Computed values

Task: estimate the PBEsol+DMFT result for orthorhombic Co1 Fe2 Ge8 Ni1 [Immm] (+1.6% biaxial strain parallel to (010)).
Answer: largest screened d-shell local moment in the paramagnetic phase 0.527 μ_B, maximum instantaneous local moment of a d shell 1.712 μ_B and QP mass enhancement 1.679

Q: What does PBEsol+DMFT give for hexagonal Al1 Mg2 Rh1 [P6₃/mmc]?
A: The largest screened d-shell local moment in the paramagnetic phase is 0.021 μ_B, the maximum instantaneous local moment of a d shell is 1.000 μ_B and the QP mass enhancement is 1.022.

Q: What does PBEsol+DMFT give for K2H4CoSe2O10 [P-1]?
A: The largest screened d-shell local moment in the paramagnetic phase is 2.852 μ_B and the maximum instantaneous local moment of a d shell is 2.881 μ_B.

Task: estimate the PBEsol+DMFT result for PdO2F5 [P1] (at 0.5 GPa).
Answer: largest screened d-shell local moment in the paramagnetic phase 0.038 μ_B, maximum instantaneous local moment of a d shell 1.022 μ_B and QP mass enhancement 1.004

Task: estimate the PBEsol+DMFT result for hexagonal Na1 Nb1 O2 [P-6m2].
Answer: largest screened d-shell local moment in the paramagnetic phase 0.047 μ_B and maximum instantaneous local moment of a d shell 1.508 μ_B

Task: estimate the PBEsol+DMFT result for hexagonal C1 Ga2 Mo2 [P6₃/mmc] (uniaxial strain ε = -1.6% along [0001]).
Answer: largest screened d-shell local moment in the paramagnetic phase 0.064 μ_B, maximum instantaneous local moment of a d shell 1.738 μ_B and QP mass enhancement 1.087

Task: estimate the PBEsol+DMFT result for tetragonal Co4 Fe3 Si1 [P4/mmm].
Answer: largest screened d-shell local moment in the paramagnetic phase 2.515 μ_B and maximum instantaneous local moment of a d shell 2.742 μ_B

Q: What does PBEsol+DMFT give for orthorhombic Co3 Mn2 Si1 [Cmmm] (+1.5% biaxial strain parallel to (001))?
A: The largest screened d-shell local moment in the paramagnetic phase is 3.443 μ_B and the maximum instantaneous local moment of a d shell is 3.624 μ_B.